Simulation summary

formula, symmetry, system, functional, remark, formation energy [eV atom⁻¹]
MoRuGe2, "P21, #4", -, DFT-r2SCAN, -, -0.15
ScInS3, P21/m, -, r2SCAN+rVV10, -, -1.49
CaBi2F8, "I4/mmm, #139", -, SevenNet-0 (machine-learned potential), -, -2.79
Ca3Ni7Ge2, "R-3m, #166", -, MACE-MPA-0 (machine-learned potential), -, -0.33
Ca3HfTi2Ir3Ga3, Imm2, -, TM, doubtful: it includes the strain energy of another functional's geometry, -0.41
full-Heusler MgPd2Sb, -, -, r2SCAN+SOC, -, -0.59
BaCu2S2, Pnma, -, DFT-r2SCAN, -, -1.14
Na3Pb2Cl8, "P-1, #2", -, MS1, doubtful: it includes the strain energy of another functional's geometry, -1.37
SrPt2ZnGe, "I-4m2, #119", -, DFT-r2SCAN, -, -0.77
GaAl5P3Sb3, Pmm2, -, DFT-r2SCAN, -, -0.43
AlGaSe3, "Cc, #9", -, PBEsol+D3(BJ), doubtful: it includes the strain energy of another functional's geometry, -0.58
Sn2WMo2S10, "Cm, #8", -, r2SCAN+D3(BJ)-ATM, -, -0.59
Zr3IrRh2Zn3, "P-62m, #189", -, DFT-PBEsol, -, -0.61
Mg3Rh2NiIn3, "P-62m, #189", -, r2SCAN+rVV10, -, -0.33
LuVO3, Pnma, -, DFT-PBEsol, -, -2.97
Co2AlSi, Fm-3m, -, DFT-r2SCAN, -, -0.53
Re4CrSi3, I4/mcm, -, DFT-r2SCAN, -, -0.15
LaRhGe, "I41md, #109", -, DFT-PBEsol, -, -0.87
NbPtGe, "Pnma, #62", -, DFT-HSE06, doubtful: it includes the strain energy of another functional's geometry, -0.69
ordered PtIn0.5Ga1.5, "Pn-3m, #224", -, DFT-PBEsol, -, -0.53
ScHfIrPd, "F-43m, #216", -, DFT-HSE06, doubtful: it includes the strain energy of another functional's geometry, -1.05
ordered Mg0.4Zn0.6Se0.4Te0.6, "R3m, #160", -, r2SCAN+D3(BJ)-ATM, doubtful: it includes the strain energy of another functional's geometry, -0.85
BaSr3Sb2O, I4mm, -, DFT (LDA), -, -1.75
ordered HfSb0.25As0.25P0.5, "P-6m2, #187", -, DFT-PBEsol, -, -1.16
Y4Ag3Zn, "P4/mmm, #123", -, DFT-PBEsol, -, -0.35
Cu2ZnGeSe3Te, Amm2, -, BEEF-vdW, doubtful: it includes the strain energy of another functional's geometry, -0.28
NbMoSe3Te, Pmn21, "sheet, 1 layer", DFT (LDA), doubtful: it includes the strain energy of another functional's geometry, -0.60
HfScNi2Al10, "I4/mmm, #139", -, DFT-PBEsol, -, -0.46
Y3ZnGa2, "P-3m1, #164", -, DFT-PBEsol, -, -0.57
BaGaTaO5, "C2/c, #15", -, DFT-PBEsol, -, -2.73
Bi2Sb4S3Te6, "Cm, #8", -, PET-OMat-S+D3(BJ) (machine-learned potential), -, -0.22
Mn8In, "I4/mmm, #139", -, WC, doubtful: it includes the strain energy of another functional's geometry, 0.12